Calculated properties

- Cd2AlAsN4 in Pmn21: PET-OMat-S (machine-learned potential) E_form -0.12 eV/atom
- AlCa₃CdMg in #139: r2SCAN+SOC E_form -0.22 eV/atom
- HfNb2Mn3 in P4/mmm: MS-PBEl E_form -0.19 eV/atom
- HfTi₂ in #189: PBEsol E_form 0.03 eV/atom
- WRh in Pmma: PBEsol E_form -0.19 eV/atom
- HgMg₃O₄ in #12: TM E_form -2.11 eV/atom
- SSb₂SeTe in #11: r2SCAN+D3(BJ) E_form -0.23 eV/atom
- InPd₂Zr in #123: PBEsol E_form -0.62 eV/atom
- Pt₂SSe₅Zr in #156: PBEsol (remark: doubtful: it includes the strain energy of another functional's geometry) E_form -0.71 eV/atom
- Ba₂Ni₃ in #164: PBEsol E_form -0.06 eV/atom
- AgCuSi in #187: r2SCAN+D3(BJ) E_form 0.23 eV/atom
- IrNb₃Pt₂ in #123: HSE06 (remark: doubtful: it includes the strain energy of another functional's geometry) E_form -0.75 eV/atom